Computed values

crystal	space group	case	functional	result
molybdenum(IV) sulfide	-	nanosheet, in-plane strain: +2.4%, biaxial	MACE-MPA-0 (machine-learned potential)	E_strain 19.54 meV per atom; average in-plane stress σ2D (+ tensile, − compressive) 4.082 N/m
orthorhombic Cs2PbSnI6	Pmc2_1, no. 26	under biaxial strain of +0.75% in the (001) plane	PET-OMAD-S+D3(BJ) (machine-learned potential)	E_strain 0.309 meV per atom; direction-averaged in-plane stress σip (positive for tension) 0.167 GPa
trigonal H2CdO2	P-3m1, no. 164	under biaxial strain of -0.8% in the (0001) plane	PBE+D3(BJ)	E_strain 0.702 meV per atom; direction-averaged in-plane stress σip (positive for tension) -1.148 GPa
tetragonal Ca2H2ClBr	P4mm, no. 99	-3% (001) biaxial strain, out-of-plane dimension fixed	PBE+D3(BJ)	E_strain 13.03 meV per atom; direction-averaged in-plane stress σip (positive for tension) -4.083 GPa
rhombohedral RbCd4As3	R-3m, no. 166	under biaxial strain of +2% in the (0001) plane	PBE	E_strain 5.097 meV per atom; direction-averaged in-plane stress σip (positive for tension) 1.534 GPa
VTiCN	R3m	+2% uniaxial strain along [1-100], other dimensions held	PET-OMat-S (machine-learned potential)	E_strain 5.136 meV per atom; stress along the uniaxial loading direction (positive for tension) 8.786 GPa
L12 Pd3Au	Pm-3m	+2% biaxial strain in the (110) plane, other dimensions held	EAM (force field)	E_strain 14.08 meV per atom; direction-averaged in-plane stress σip (positive for tension) 6.967 GPa
hexagonal ordered W0.5Mo0.5S2	P-6m2, no. 187	[0001] axis strained uniaxially by +2.4%	PBE+D3(BJ)	E_strain 1.498 meV per atom; stress along the uniaxial loading direction (positive for tension) 1.262 GPa